- gaseous NbS2⁻, triplet, anion of: niobium disulfide: PBE0-D3(BJ)//ωB97X-D3(BJ) (remark: the singlet is spin-contaminated, so the true gap is probably about twice this) electronic energy of the singlet relative to the triplet 0.17 eV
- gaseous MoF4(NH2)⁻, triplet, anion of: amidotetrafluoromolybdenum: ωB97M-V//ωB97X-D3(BJ) (remark: the singlet is spin-contaminated, so the true gap is probably about twice this) electronic energy of the singlet relative to the triplet 0.31 eV
- gaseous WFCl2⁺, triplet, cation of: dichlorofluorotungsten: PBE0-D3(BJ)//ωB97X-D3(BJ) (remark: the singlet is spin-contaminated, so the true gap may differ much; a ground state's spin is unsure) electronic energy of the singlet relative to the triplet 0.14 eV
- gaseous TiCl(NMe2), name: chloro(dimethylamido)titanium: PBE0-D3(BJ)//ωB97X-D3(BJ) (remark: the singlet is spin-contaminated, so the true gap is probably about twice this) electronic energy of the singlet relative to the triplet 0.37 eV
- gaseous W(NH2)3⁺, triplet, cation of: triamidotungsten: ωB97M-V//ωB97X-D3(BJ) (remark: a ground state's spin is unsure) electronic energy of the singlet relative to the triplet 0.10 eV
- gaseous Rh(CNMe)⁺, triplet, cation of: (methyl isocyanide)rhodium: B2GP-PLYP-D3(BJ)//ωB97X-D3(BJ) (remark: the singlet is spin-contaminated, so the true gap is probably about twice this) electronic energy of the singlet relative to the triplet 0.30 eV
- gaseous W(O)Me⁻, triplet, anion of: methyloxotungsten: PBE0-D3(BJ)//ωB97X-D3(BJ) (remark: the singlet is spin-contaminated, so the true gap is probably about twice this) electronic energy of the singlet relative to the triplet 0.25 eV
- gaseous Mo(iPrCp)H2⁺, triplet, rearranged, cation of: dihydrido(isopropylcyclopentadienyl)molybdenum: r2SCAN-D4//ωB97X-D3(BJ) electronic energy of the singlet relative to the triplet 0.17 eV, electronic energy of the quintet relative to the triplet 0.31 eV